First-principles data

rhombohedral PbPtF₆ (R-3m), electrons in the conduction band
functional: r2SCAN with spin–orbit coupling
Seebeck coefficient (1e+18 cm⁻³ doping, 900 K): -634 μV K⁻¹
Seebeck coefficient (1e+19 cm⁻³ doping, 900 K): -437 μV K⁻¹
Seebeck coefficient (1e+20 cm⁻³ doping, 900 K): -252 μV K⁻¹
Seebeck coefficient (1e+21 cm⁻³ doping, 900 K): -126 μV K⁻¹

Sr4As2Te (Fd-3m), at 300 K
functional: r2SCAN+rVV10
phonon frequency below which 50% of the heat is carried for a grain size of 100 nm: 46 1/cm
phonon frequency below which 90% of the heat is carried for a grain size of 100 nm: 99 1/cm

ZnTaNbO6 (P21212), at 300 K
functional: r2SCAN
phonon frequency below which 50% of the heat is carried for a grain size of 100 nm: 69 1/cm
phonon frequency below which 90% of the heat is carried for a grain size of 100 nm: 271 1/cm

monoclinic Ag₂Al₂Se₃S (C2)
functional: r2SCAN
percent a-axis strain at 1% volumetric strain: 0.32
percent change in lattice parameter b per 1% change in volume: 0.16
Δc/c (%) per 1% ΔV/V: 0.39

Sc2RuSi2 (C2/m)
functional: r2SCAN
rms atomic displacement of scandium per Cartesian direction at 298 K: 0.077 angstrom
rms atomic displacement of ruthenium per Cartesian direction at 298 K: 0.062 angstrom
rms atomic displacement of silicon per Cartesian direction at 298 K: 0.072 angstrom

tetragonal LiMnAs (P4/nmm)
functional: r2SCAN
mean Li on-site force constant: 38 N/m
mean Mn on-site force constant: 102 N/m
mean As on-site force constant: 123 N/m

tetragonal DyBi₂O₄Br (P4/mmm)
functional: r2SCAN
mean Dy on-site force constant: 188 N/m
mean Bi on-site force constant: 216 N/m
mean O on-site force constant: 157 N/m
mean Br on-site force constant: 36 N/m

SrP (P-62m), at 300 K
functional: r2SCAN+rVV10
intragranular κ_lat along the a axis (grain size 100 nm): 3.4 W/m·K
κL ∥ b (within one 100 nm grain): 3.4 W/m·K
κL along c in a single 100 nm grain: 3.8 W/m·K

rhombohedral AgAu₃S₂ (R-3m)
functional: r2SCAN+rVV10
remark: has imaginary modes; without LO-TO splitting
maximum zone-center phonon frequency (no LO-TO splitting): 394 1/cm

tetragonal Cu₄O₃ (I4₁/amd)
functional: r2SCAN
percent a-axis strain at 1% volumetric strain: 0.49
Δc/c (%) per 1% ΔV/V: 0.02

monoclinic MgTiW(PO₄)₃ (Cc)
functional: r2SCAN+U
remark: without LO-TO splitting
maximum zone-center phonon frequency (no LO-TO splitting): 1227 1/cm

rock-salt SrO (Fm-3m), T/K = 300
functional: r2SCAN
median mean free path of heat-carrying phonons: 99 nm
median group velocity vg of the heat carriers: 3.2 km/s
median phonon lifetime (heat-carrying modes): 27 ps

perovskite YGaO₃ (Pnma), p-type conduction
functional: HSE06 with spin–orbit coupling
Seebeck coefficient (1e+18 cm⁻³ doping, 300 K): 687 μV K⁻¹
Seebeck coefficient (1e+19 cm⁻³ doping, 300 K): 490 μV K⁻¹
Seebeck coefficient (1e+20 cm⁻³ doping, 300 K): 304 μV K⁻¹
Seebeck coefficient (1e+21 cm⁻³ doping, 300 K): 170 μV K⁻¹

tetragonal ZnAs₂O₄ (P4₂/mbc), T/K = 600
functional: r2SCAN
v_median of heat carriers along the axis of largest κ: 2.1 km/s
median lifetime of heat-carrying phonons along the direction of highest thermal conductivity: 2.0 ps

high-pressure cubic PdF₂
functional: r2SCAN and HSE06
electronic contribution to the dielectric constant: 3.54
vibrational part of the static dielectric constant: 2.87
RI: 1.88
optical birefringence: 0.000
sub-bandgap reflectance: 0.093
electronic part of the polarisability (αel): 4.14 Å³ per formula unit

orthorhombic Ag₂Se (Pnma)
functional: HSE06 with spin–orbit coupling
carrier concentration n = p in the undoped material at room temperature: 8.9e+16 cm⁻³
carrier concentration n = p in the undoped material at 600 K: 4e+18 cm⁻³
carrier concentration n = p in the undoped material at 900 K: 1.8e+19 cm⁻³